compound & system & theory & longest Ni–P bond in the adsorbed species [Å] & F–P bond distance in the adsorbate [Å] \\
\hline
Ni(PF$_3$)$_4$ on Al/Ni-terminated NiAl(110) with 1.8 preadsorbed CH$_3$CH(CH$_2$)CH$_3$ per nm² & 1.64 nm² cell & rev-vdW-DF2 & 2.10 & 1.58 \\